Simulation summary

At the GGA-PBEsol level, ordered Cd₀.₆Zn₀.₄Se (space group Cm) shows a bulk modulus of 56 GPa.

At the r²SCAN level, ordered Ba₀.₇₅Sr₀.₂₅Po (space group Pm3̄m) shows a bulk modulus of 28 GPa.

According to HSE, Ti₆AlSnC₂ (space group Fm3̄m) has a volume of 14.6 Å³ per atom.

At the r2SCAN+rVV10 level, LaNi₂SbC (space group Cmcm) shows a volume of 16.7 Å³ per atom.

At the mTASK level, CaMgIn (space group I4/mmm) shows a density of states within about 0.4 eV of the Fermi level of 0.516 states/eV per atom.

According to PBEsol+SOC, NaLi₃NpO₅ (space group Cm) has a largest spin moment on one atom of 0.957 μB, a largest orbital moment on one atom, in size of 0.623 μB and an energy of mixing from Na4NpO5 and Li4NpO5 in the I4/m structure of 28.46 meV/atom.

At the vdW-DF2 level, Cᵢ⁰ in MnTe₂ (space group Cmcm) (Mn-rich limit, 24-atom supercell) (remark: doubtful: it includes the strain energy of another functional's geometry) shows a defect formation energy of 2.92 eV.

At the r²SCAN level, a neutral Pd-on-Sc antisite in Sc2PtPd (space group Fm-3m) (32-atom cell, from the pure elements) shows a defect formation energy of 0.71 eV.

At the r²SCAN level, Ag_Pb in pyrite-type PbO₂ (1 out of 8) shows a substitution energy of 4.40 eV.

At the GGA-PBEsol level, La₃RhPt₂Sn₃ (space group P6̄2m) shows a volume of 22.8 Å³ per atom.

According to PET-MAD-S 1.6+D3(BJ) (machine-learned potential), TaIrZn₂ (space group F4̄3m) has an energy of formation of -0.28 eV per atom.

According to vdW-DF-cx, K_Ba in Ba₂ZnAl₇ (space group P4̄m2) (1 out of 8) (remark: doubtful: it includes the strain energy of another functional's geometry) has a substitution energy of 1.81 eV.

According to WC, Ni substituting for Ti in B2 TiRu (space group Pm-3m) (1 in 16) has a density of states within about 0.4 eV of the Fermi level of 0.452 states/eV per atom, a spin polarisation near the Fermi level of -8.35 %, a net spin moment of the cell of 1.234 μB and a largest spin moment on one atom of 0.591 μB.

At the r²SCAN level, Pd3Cu13 (space group Amm2) shows a lattice constant a of 7.325 Å, a lattice constant b of 7.196 Å and a lattice constant c of 7.387 Å.

At the r²SCAN level, the (110) surface of Ta5Mn4Fe (space group P4/mmm) (6.4 Å film) (remark: doubtful) shows a work function of 4.69 eV.

At the GGA-PBEsol level, La₄Y₄Sc (space group I4/mmm) shows a volume of 31.8 Å³ per atom.

At the HSE12s level, a neutral In-on-Y antisite in CaYPt4In2 (space group P-6m2) (32-atom cell) shows a density of states within about 0.4 eV of the Fermi level of 0.370 states/eV per atom.

At the GGA-PBEsol level, a (101) slab of Ti₂MoGa₂ (space group P4/mbm) (12.1-Å-thick slab) shows a density of states within about 0.2 eV of the Fermi level of 0.721 states/eV per atom.

According to mBJ, PbGe₂Si₅ (space group Fmm2) has a mean electron mass of 0.27 electron masses.

At the r2SCAN+SOC level, Ta_Ti (next to 6 V) in Ti₅V₇ (space group P3̄m1) (1 out of 15) (remark: doubtful: it includes the strain energy of another functional's geometry) shows a substitution energy of -0.45 eV.

At the GGA-PBEsol level, Ir_Pt (next to 4 Pt and 8 W) in WPt (space group Amm2) (1 out of 18) shows a density of states within about 0.4 eV of the Fermi level of 0.598 states/eV per atom.

According to HSE12s, Ag₄Al₃ (space group R3m) (remark: doubtful) has a density of states within about 0.4 eV of the Fermi level of 0.216 states/eV per atom.

According to PET-OMat-S+D3(BJ) (machine-learned potential), Mg_Ag⁰ in MgAg₂GeTe₄ (space group I4̄2m) (32-atom host supercell, chemical potentials taken from the elemental phases) has a defect formation energy of -1.28 eV.

According to DD-RSH-CAM, ordered Cd₀.₇₅Zn₀.₂₅S₀.₂₅Te₀.₇₅ (space group Amm2) has a calculated widest gap near the Fermi level of 1.055 eV and a calculated gap between filled and empty levels of 1.055 eV.

According to MS1, LaPdAuIn (space group R3m) has a density of states within about 0.2 eV of the Fermi level of 0.589 states/eV per atom and a mean Fermi velocity of 5.388 10⁵ m/s.

According to HSE, a neutral Ge vacancy in a sheet of GeS (32-atom cell) (remark: doubtful) has an ionization potential of 6.36 eV.

At the r²SCAN level, Sr_K in ordered Cs₀.₅K₀.₅InPb (space group P4mm) (1 out of 4) (remark: doubtful) shows a density of states within about 0.4 eV of the Fermi level of 0.206 states/eV per atom.

According to SCAN+rVV10, Hf₂TiSi₂ (space group P4/mbm) has an energy of formation of -0.81 eV per atom.

According to GGA-PBEsol, Cd_In (10-fold site) in BaIr₂In₉ (space group P6/mmm) (1 out of 18) has a substitution energy of 0.01 eV.

According to GGA-PBEsol, a (110) slab of CoPtCuAl₅ (space group P4mm) (10.0-Å-thick slab) has a calculated band gap of 0.00 eV.

At the r²SCAN level, V_In⁰ in KInP (space group C2/m) (supercell of 36 atoms) shows a mean outward shift of the defect site's first shell of neighbours of 0.189 Å and a largest shift of a host atom of 0.355 Å.

According to r²SCAN, RbWBr6 (space group R-3m) (remark: doubtful: a missing or small moment may come from starting with too little spin, or none) has a density of states within about 0.4 eV of the Fermi level of 0.865 states/eV per atom.